Simulation summary

Crystal & Space group & Case & Theory & Remark & Result \\
\hline
hydroxylated bixbyite In$_{2}$O$_{3}$(111) with 3.4 bridging OH/nm² & - & reaction OH* + tBuOH → OtBu* + H2O (surface group's replacement), 1.78 nm² cell & r2SCAN+rVV10 & the product isn't quite the equation's & product-state bond length of the newly formed In–O bond 2.26 Å \\
Al_Mo substitution at the coincidence-site-lattice interface between tetragonal MoSi$_{2}$(110) and a graphene bilayer & - & one solute atom per 0.71 nm², matched at 4:13 surface cells, rotated by 13.9°, graphene strained by 2.1% and 1.8% & r2SCAN+rVV10 & not checked against measurements; an idealized interface, with no sites tried inside the graphene & lowest segregation energy, referenced to a substitutional site in bulk MoSi$_{2}$ (negative values favour segregation) -3.03 eV \\
amorphous InGaZnO$_{4}$ quenched at 3 K/ps & - & Zn atom (bonded to 5 O; 3.22 Å from the defect) at an O vacancy (charge 0; the missing O was bonded to 2 In and 1 Ga; nearest metals In at 1.4 Å, In at 2.3 Å, Ga at 2.4 Å, In at 3.1 Å and Zn at 3.2 Å) & HSE06 on r2SCAN geometries & such values missed their lab check; a learned potential made the glass & zinc-67 quadrupolar coupling C_Q -18.0 MHz \\
(101)-oriented α-cristobalite SiO$_{2}$ with a single-silanol surface concentration of 4.9 × 10¹⁴ cm⁻² & - & C atom (in a molecule with no bond to the surface; bonded to N and 3 C) of intact adsorbed tBuNH2, coverage 0.61 per nm² & PBEsol ΔSCF on r2SCAN+rVV10 geometries & not checked against measurements & core-level C 1s binding-energy shift (relative to C bonded to N and 3 C in gaseous tBuNH2) 0.12 eV \\
Ni$_{3}$Si & Pm$\bar{3}$m & manganese diffusion via vacancies, on Ni's site, paired with a vacancy of Ni, rich limits set by the pure elements or spontaneous vacancies, ignoring other compounds & RPBE on r2SCAN geometries & the same calculation in r2SCAN missed its lab check; an upper bound; diffusion in real samples may be far faster & diffusion activation energy at the equilibrium vacancy concentration under Ni-rich conditions 2.33 eV; diffusion activation energy at the equilibrium vacancy concentration under Si-rich conditions 1.76 eV \\
Al on Ga's site with added F near the interface of amorphous SiO$_{2}$ on amorphous InGaZnO$_{4}$ (model 2) & - & 6.4 Å into the amorphous InGaZnO4 from interface 1 & DFT-HSE06 & one site in one model; the passivant doesn't stay bonded at the defect; includes a wider rearrangement of the stack; involves a charge at which the stack's own anions bond to each other; this method missed its lab check & Fermi level above the amorphous InGaZnO$_{4}$ VBM at which charge states +2 and -1 have equal formation energy 1.36 eV \\
thermal ALD of Mo on Mo(110) from MoO2(acac)2, then AlH3(N(CH3)3) & - & doses: 10 Pa for 2 s then 100 Pa for 10 s, with 5 s purges, acac: acetylacetonate & a mean-field microkinetic model on optB88-vdW//rev-vdW-DF2 (worse than guessing on published processes) & this model missed its lab check; the model has no sink for the precursor's carbon, so any that stays limits growth; saturation is unsure, as dense layers rebuild the surface; the cycles deposit an excess of the co-reactant's metal, with solid Al2O3 favoured; the co-reactant alone keeps depositing its own metal & net areal density of Mo atoms added per cycle at 100 °C 0.00 atoms/nm²; net areal density of Mo atoms added per cycle at 200 °C 0.00 atoms/nm²; net areal density of Mo atoms added per cycle at 400 °C 0.00 atoms/nm² \\
gaseous Hf(NMe2)3(SMe) & - & name: tris(dimethylamido)(methanethiolato)hafnium & ωB97M-V//ωB97X-D3(BJ) & not checked against measurements & VIE 7.89 eV; AIE 7.25 eV \\